First-principles data

Q: What does r2SCAN meta-GGA give for Cs3 Sr1 (Pm3̄m)?
A: The crystallographic density Dx is 2.060 g/cc, the nearest-neighbor distance averaged over all atoms is 5.175 angstrom, the length of lattice vector a is 7.319 angstrom and the mean bond length between the Cs site and its 12 nearest neighbours is 5.175 angstrom.

Q: What does DFT (PBE) give for β-GaN (under biaxial strain of +1.5% in the (001) plane)?
A: The E_strained − E_unstrained is 3.964 meV atom⁻¹ and the mean in-plane normal stress in the tension-positive convention is 3.545 GPa.

Task: estimate the optB88-vdW result for ordered InSe₀.₅S₀.₅ (R3m) (under biaxial strain of -0.75% in the (0001) plane).
Answer: average volume per atom 29.2 Å³ per atom

Q: What does PET-OMat-S (machine-learned potential) give for B5Sb3As2 (Imm2)?
A: The ΔEf is 0.27 eV per atom.

Q: What does PBE+D3(BJ) give for As2 Se1 Te2 (R3̄m)?
A: The shear modulus (VRH average) is 29.52 GPa, the E_VRH is 72.44 GPa, the energy per atom referenced to the C2/m structure is -75.30 meV atom⁻¹ and the νH is 0.227.

Q: What does DFT (PBE) give for C1 N1 Nb1 V1 (R3m)?
A: The average volume per atom is 10.1 Å³ per atom.

Q: What does DFT (PBEsol) give for Bi1 Cu1 In1 Sn1 (P3m1)?
A: The average volume per atom is 24.5 Å³ per atom.

Task: estimate the DFT (PBEsol) result for cubic perovskite RbCdF₃.
Answer: static k value 17.6

Q: What does AM05 give for ordered CoGe₀.₅Si₀.₅ (P4/mmm)?
A: The average volume per atom is 11.2 Å³ per atom.

Q: What does EAM (force field) give for Ag4 Pt1 (Immm)?
A: The bulk modulus B is 123 GPa.

Task: estimate the rev-vdW-DF2 result for Pt1 Sn4 Te10 (P3̄m1) (pressure: 2 GPa).
Answer: calculated bandgap energy 0.00 eV

Task: estimate the HSE06 hybrid DFT result for ordered In₀.₆Ga₀.₄P₀.₂As₀.₈ (Imm2) (sheared by +4.5% between the [001] and [010] axes).
Answer: calculated direct gap Eg,dir 0.463 eV